DFT results

Ni₂MnO₄ (space group P1̄)
functional: r2SCAN+U
net magnetization: 0.71 μB per atom

SnSiSe3 (space group Ibam), (010) surface
functional: r2SCAN+rVV10
surface energy γ: 0.15 J m-2

SrScIO₆ (space group P312)
functional: HSE06
calculated min. direct gap: 4.59 eV

AuGaHfO₃ (space group P2₁/c)
functional: r2SCAN+rVV10
calculated min. direct gap: 0.55 eV

CdBeSe₂ (space group I4̄2d)
functional: HSE06
calculated min. direct gap: 2.81 eV

C14 NbMn₂
functional: r2SCAN
modulus of rigidity: 100 GPa
Young's modulus E: 232 GPa

NbMoC (space group Fdd2)
functional: r2SCAN
K0: 273 GPa

CuFe₃O₆ (space group Ia3̄)
functional: r2SCAN+U
crystal density: 5.29 g/cc
formation energy with respect to competing phases: 68 meV atom⁻¹